DFT results

## GaN, substitutional Fe on the Ga site, charge -1, spin 2, about Cs symmetry, nucleus: Ga with 4 N at 1.91 to 1.96 Å, 3.17 Å from the atom with the most spin, mean of 2 alike
PBEsol on HSE06 geometries results
remark: not a gapped ground state in this method
nuclear quadrupole coupling constant (NQCC) of gallium-69: -11.5 MHz
net spin within the atom's Voronoi cell: 0.011 electrons